crystal, system, method, remark, "expansion (+) or contraction (−) of the 1–2 cation layer spacing relative to bulk (numbering starts at the outermost layer, both faces averaged) [%]", "expansion (+) or contraction (−) of the 2–3 cation layer spacing relative to bulk (numbering starts at the outermost layer, both faces averaged) [%]", "expansion (+) or contraction (−) of the 3–4 cation layer spacing relative to bulk (numbering starts at the outermost layer, both faces averaged) [%]", "expansion (+) or contraction (−) of the 4–5 cation layer spacing relative to bulk (numbering starts at the outermost layer, both faces averaged) [%]"
a free-standing (-101) film of 8 cation layers cut from monoclinic (P21/c) HfO2, with 1 × (O replaced by 2 Cl) on each face per 35 Å² cell, r²SCAN+rVV10, not checked against measurements, -5.2, 4.0, 0.0, 0.2